Compound, Symmetry, System, Method, Remark, Substitution energy [eV]
Na2YBiTe4, P2/m, "Sn substituting for Bi, 1 in 4", HSE06 hybrid DFT, doubtful: it includes the strain energy of another functional's geometry, 0.6
Hg2Zn2S3Te, "Pm, no. 6", "Ga_Zn center (site 2 of 4), substituted fraction x = 1/8", MS0, doubtful: it includes the strain energy of another functional's geometry, 0.8
CuPS, Pnma, "Te substituting for P, 1 in 8", r2SCAN meta-GGA, -, 1.5
rubidium chloride, "R3m, no. 160", "Sr_Rb center (site 1 of 2), substituted fraction x = 1/14", PET-OMat-S (machine-learned potential), -, 0.1
Ti5Ta3N4, "P4mm, no. 99", "O_N center (site 4 of 4), substituted fraction x = 1/16", r2SCAN meta-GGA, -, -1.2
CoPd3Si4, "Pm, no. 6", "Bi_Si center (site 4 of 4), substituted fraction x = 1/16", DFT (PBEsol), -, 2.3
ScZrSi, "P31m, no. 157", "Ge_Si center (next to 6 Sc and 3 Zr), substituted fraction x = 1/18", r2SCAN meta-GGA, -, -0.1
MoRu2Ni, "P4/mmm, no. 123", "Co_Ru center, substituted fraction x = 1/16", r2SCAN meta-GGA, -, 0.1
Sc4InAlN6, "P3m1, no. 156", "Sn_In center, substituted fraction x = 1/4", PET-OMat-S (machine-learned potential), -, 0.3
InGa4N5, "Imm2, no. 44", "As_N center (next to 2 Ga and 2 In), substituted fraction x = 1/15", DFT-LDA, doubtful: it includes the strain energy of another functional's geometry, 3.0
BeZn3Te4, "P-4m2, no. 115", "Sb_Te center (next to 2 Be and 2 Zn), substituted fraction x = 1/16", HSE06 hybrid DFT, doubtful: it includes the strain energy of another functional's geometry, 1.9
zinc-blende indium mononitride, -, "Cl_N center, substituted fraction x = 1/16", optB88-vdW, doubtful: it includes the strain energy of another functional's geometry, 0.2
SrYAgSe3, "Cmcm, no. 63", "Br_Se center (5-fold site), substituted fraction x = 1/18", r2SCAN meta-GGA, -, 0.9
α-vanadia, "Pmmn, no. 59", "Ta_V center, substituted fraction x = 1/8", DFT (PBEsol), -, -1.4
InGa3N4, "P3m1, no. 156", "Sn_Ga center (site 3 of 6), substituted fraction x = 1/18", DFT (PBEsol), -, 2.2
Ba2CaMoO6, "C2/m, no. 12", "S_O center (4-fold site), substituted fraction x = 1/18", DFT (PBEsol), -, 3.1
ZrMo2ReS8, Pmm2, "Fe substituting for Mo (site 2 of 2), 1 in 4", r2SCAN+D3(BJ), -, 1.9
RuNiCu, "P3m1, no. 156", "Ir_Ru center, substituted fraction x = 1/9", optB86b-vdW, doubtful: it includes the strain energy of another functional's geometry, -0.4
Ti2AlN, P63/mmc, "Mo substituting for Al, 1 in 8", rMS-RPBEl, doubtful: it includes the strain energy of another functional's geometry, 1.4
Ruddlesden-Popper Ba2ZrO4, -, "Pd_Zr center, substituted fraction x = 1/5", HSE06 hybrid DFT, -, 9.5
NbCo3Al2, P4/mmm, "Cd substituting for Al, 1 in 8", HSE06 hybrid DFT, doubtful: it includes the strain energy of another functional's geometry, 3.4
RbK3Au2P2, "Pm, no. 6", "Sr_K center (site 2 of 3), substituted fraction x = 1/12", PET-MAD-S 1.6 (machine-learned potential), -, -0.5
Ti4Pt3NiGe4, "Amm2, no. 38", "As_Ge center (next to 4 Pt), substituted fraction x = 1/8", SOGGA11, doubtful: it includes the strain energy of another functional's geometry, 0.6
cubic Laves phase NbCr2, -, "Cd_Nb center, substituted fraction x = 1/8", HSE06 hybrid DFT, -, 1.1